According to DFT-PBE, Pb2Ti2P3Cl3 in P-6m2 (at 1 GPa) has a density of states within about 0.2 eV of the Fermi level of 0.383 states/eV per atom. According to DFT-PBEsol, Hf4VC5 in R-3m has a density of states within about 0.2 eV of the Fermi level of 0.286 states/eV per atom. At the DFT-PBEsol level, Sn2GaHgO6 in R3, no. 146 (under biaxial strain of +3% in the (0001) plane) shows a density of states within about 0.2 eV of the Fermi level of 0.113 states/eV per atom, an energy relative to the unstrained cell of 19.88 meV/atom and a mean in-plane stress, positive in tension of 8.582 GPa. At the DFT-r2SCAN level, PdTiZr2Si4 in Pm, no. 6 (biaxially strained by +2.4% in the (010) plane, cell otherwise fixed) shows a density of states within about 0.2 eV of the Fermi level of 0.515 states/eV per atom, an energy relative to the unstrained cell of 13.78 meV/atom and a mean in-plane stress, positive in tension of 5.198 GPa. According to DFT-r2SCAN, tetragonal perovskite RuSrO3 in I4/mcm, no. 140 has a density of states within about 0.2 eV of the Fermi level of 0.270 states/eV per atom, a spin polarisation near the Fermi level of -79.80 % and a largest spin moment on one atom of 1.475 μB. As measured, RuSrO3 (perovskite, Pnma) has an ordered moment of 1.4 μB (for Ru, neutron diffraction). At the DFT-PBE level, B2 RuAl in Pm-3m (at 6 GPa) shows a density of states within about 0.2 eV of the Fermi level of 0.787 states/eV per atom and a mean Fermi velocity of 5.594 10⁵ m/s. According to RPBE, NbHfCN in R3m, no. 160 (uniaxial strain ε = -0.5% along [0001]) has a density of states within about 0.2 eV of the Fermi level of 0.346 states/eV per atom, a mean Fermi velocity of 6.405 10⁵ m/s, an energy relative to the unstrained cell of 0.401 meV/atom and a uniaxial stress, positive in tension of -1.935 GPa. According to rSCAN, MoAl2 in Fm-3m, no. 225 (same cell size and shape as Al2Cu) has a density of states within about 0.2 eV of the Fermi level of 0.694 states/eV per atom, a mean Fermi velocity of 4.987 10⁵ m/s and a spin polarisation near the Fermi level of -23.11 %. At the DFT-PBEsol level, Cu2AgPd in P4/mmm, no. 123 (under biaxial strain of -0.75% in the (001) plane) shows a density of states within about 0.2 eV of the Fermi level of 0.296 states/eV per atom, a mean Fermi velocity of 8.077 10⁵ m/s, an energy relative to the unstrained cell of 0.476 meV/atom and a mean in-plane stress, positive in tension of -0.614 GPa. At the WC level, CoFe in Pm-3m shows a density of states within about 0.2 eV of the Fermi level of 0.753 states/eV per atom, a spin polarisation near the Fermi level of -63.57 % and a largest spin moment on one atom of 2.708 μB. Measurements on it find an ordered moment of 2.9 μB (for Fe). At the MS2 level, InCuAu2 in P4/mmm, no. 123 (under biaxial strain of +3% in the (001) plane) shows a density of states within about 0.2 eV of the Fermi level of 0.290 states/eV per atom and a mean Fermi velocity of 11.70 10⁵ m/s. At the DFT-r2SCAN level, HfWN2 in P4/mmm shows a density of states within about 0.2 eV of the Fermi level of 0.501 states/eV per atom and a mean Fermi velocity of 6.014 10⁵ m/s. At the DFT-r2SCAN level, AlP in P-6m2 shows a density of states within about 0.2 eV of the Fermi level of 0.273 states/eV per atom, a mean Fermi velocity of 12.33 10⁵ m/s and an energy relative to the wurtzite structure of 606.4 meV/atom. At the DFT-PBEsol level, CaRhO3 in Cmcm shows a density of states within about 0.2 eV of the Fermi level of 0.470 states/eV per atom, a spin polarisation near the Fermi level of -33.98 % and a largest spin moment on one atom of 0.545 μB. According to DFT-r2SCAN, HfAs in Fm-3m, no. 225 has a density of states within about 0.2 eV of the Fermi level of 0.440 states/eV per atom and a mean Fermi velocity of 8.548 10⁵ m/s. At the DFT-PBE level, NbVC2 in P-6m2, no. 187 shows a density of states within about 0.2 eV of the Fermi level of 0.608 states/eV per atom and a mean Fermi velocity of 4.200 10⁵ m/s. According to revPBE, delta′-NbN in P63/mmc has a density of states within about 0.2 eV of the Fermi level of 0.197 states/eV per atom and a mean Fermi velocity of 4.759 10⁵ m/s. According to DFT-PBE, NiAl3 in Imm2 has a density of states within about 0.2 eV of the Fermi level of 0.393 states/eV per atom, a mean Fermi velocity of 7.000 10⁵ m/s, a Drude plasma energy (mean over directions) of 6.693 eV and a resistivity times mean free path, ρλ (mean over directions) of 9.490 10⁻¹⁶ Ω m². At the DFT-PBE level, NbScAs2Cl2 in P-6m2, no. 187 shows a density of states within about 0.2 eV of the Fermi level of 0.645 states/eV per atom. According to DFT (LDA), SnNi3 in R-3m, no. 166 has a density of states within about 0.2 eV of the Fermi level of 1.524 states/eV per atom, a mean Fermi velocity of 1.726 10⁵ m/s, a spin polarisation near the Fermi level of -55.61 % and a largest spin moment on one atom of 0.552 μB. According to DFT-PBE, NbVSr2O6 in P4/mmm, no. 123 has a density of states within about 0.2 eV of the Fermi level of 0.281 states/eV per atom, a spin polarisation near the Fermi level of 52.17 % and a largest spin moment on one atom of 1.492 μB. According to DFT (LDA), WSbBr in P-6m2, no. 187 has a density of states within about 0.2 eV of the Fermi level of 0.741 states/eV per atom. According to DFT-PBEsol, Si-II has a density of states within about 0.2 eV of the Fermi level of 0.362 states/eV per atom and a mean Fermi velocity of 12.61 10⁵ m/s. At the DFT-PBE level, RuTiC in P-62m, no. 189 shows a density of states within about 0.2 eV of the Fermi level of 0.628 states/eV per atom.